Simulation summary

[PW91] trigonal HfZrTiN3 (P3m1), point defect V_Hf (q = 0), 24 atoms per supercell, pure elements as reference (remark: doubtful: it includes the strain energy of another functional's geometry): formation enthalpy = 2.56 eV
[RPBE] hcp Gd (P63/mmc): total magnetic moment per atom = 7.81 Bohr magnetons per atom [lab value: saturation moment per atom 7.56 μB (extrapolated to 0 K)]